DFT results

formula	space group	system	theory	remark	result
MnNb3S6	P6322	-	DFT-r2SCAN	-	rms displacement along one axis at 0 K (Mn) 0.048 Å; rms displacement along one axis at 0 K (Nb) 0.034 Å; rms displacement along one axis at 0 K (S) 0.046 Å
RhAsS	Pca21	conduction-band electrons	r2SCAN + SOC	The undoped crystal's own electrons and holes change the coefficient by 10 μV/K or more up to 10¹⁸ per cm³ at 900 K, and the second set's often at heavier doping and lower temperature too. Those values hang on the gap, and on giving electrons and holes the same relaxation time. r2SCAN usually makes a gap too narrow. HSE06 gives these bands a gap of 1.83 eV	Seebeck coefficient at 300 K (doping 1e+18 per cm³) -559 μV/K; Seebeck coefficient at 300 K (doping 1e+19 per cm³) -365 μV/K; Seebeck coefficient at 300 K (doping 1e+20 per cm³) -198 μV/K; Seebeck coefficient at 300 K (doping 1e+21 per cm³) -102 μV/K
Ag2HgGeSe3S	Cm	conduction-band electrons	r2SCAN + SOC	The undoped crystal's own electrons and holes change the coefficient by 10 μV/K or more up to 10¹⁸ per cm³ at 600 K and up to 10¹⁹ at 900 K, and the second set's often at heavier doping and lower temperature too. Those values hang on the gap, and on giving electrons and holes the same relaxation time. r2SCAN usually makes a gap too narrow. HSE06 gives these bands a gap of 0.82 eV	Seebeck coefficient at 600 K (doping 1e+18 per cm³) -235 μV/K; Seebeck coefficient at 600 K (doping 1e+19 per cm³) -140 μV/K; Seebeck coefficient at 600 K (doping 1e+20 per cm³) -58 μV/K
LiCuO	I4/mmm	-	DFT-r2SCAN	-	rms displacement at 298 K (Li, c) 0.099 Å; rms displacement at 298 K (Li, perpendicular to c) 0.115 Å; rms displacement at 298 K (Cu, c) 0.114 Å; rms displacement at 298 K (Cu, perpendicular to c) 0.091 Å; rms displacement at 298 K (O, c) 0.094 Å; rms displacement at 298 K (O, perpendicular to c) 0.081 Å